First-principles data

Q: What does r2SCAN+rVV10 give for the indium aluminum antimonide In2AlSb3 (space group I-4m2, no. 119) (at 300 K)?
A: The median mean free path of heat carriers is 220 nm, the median phonon group velocity (heat-carrying modes) is 1.9 km s⁻¹ and the median lifetime of the phonons responsible for heat conduction is 110 ps.

Task: estimate the r2SCAN+U result for the sodium titanium chloride Na2Ti3Cl8 (space group C2/m, no. 12) (at 300 K).
Answer: median mean free path of heat carriers 14 nm, median phonon group velocity (heat-carrying modes) 2.1 km s⁻¹ and median lifetime of the phonons responsible for heat conduction 5.8 ps

Task: estimate the r2SCAN+rVV10 result for As1 Br3 Ca3 (space group Pm-3m, no. 221) (at 300 K).
Answer: median mean free path of heat carriers 5.9 nm, median phonon group velocity (heat-carrying modes) 2.1 km s⁻¹ and median lifetime of the phonons responsible for heat conduction 2.8 ps

Task: estimate the r²SCAN result for Ag2 Fe1 Ge1 S4 (space group I-4, no. 82) (at 300 K).
Answer: median mean free path of heat carriers 14 nm, median phonon group velocity (heat-carrying modes) 1.6 km s⁻¹ and median lifetime of the phonons responsible for heat conduction 8.8 ps

Q: What does r²SCAN give for the calcium magnesium oxide Ca3MgO4 (space group Cmmm, no. 65) (at 300 K)?
A: The median mean free path of heat carriers is 35 nm, the median phonon group velocity (heat-carrying modes) is 4.8 km s⁻¹ and the median lifetime of the phonons responsible for heat conduction is 6.3 ps.

Q: What does r²SCAN give for As7 Ga8 N1 (space group F-43m, no. 216) (at 600 K)?
A: The median mean free path of heat carriers is 65 nm, the median phonon group velocity (heat-carrying modes) is 2.5 km s⁻¹ and the median lifetime of the phonons responsible for heat conduction is 27 ps.

Q: What does r²SCAN give for Sr2CuO2F2 (space group I4/mmm) (at 600 K)?
A: The median mean free path of heat carriers is 8.2 nm, the median phonon group velocity (heat-carrying modes) is 2.9 km s⁻¹ and the median lifetime of the phonons responsible for heat conduction is 2.9 ps.

Q: What does r²SCAN give for TaNbO5 (space group Cc) (at 600 K)?
A: The median mean free path of heat carriers is 4.1 nm, the median phonon group velocity (heat-carrying modes) is 2.5 km s⁻¹ and the median lifetime of the phonons responsible for heat conduction is 1.5 ps.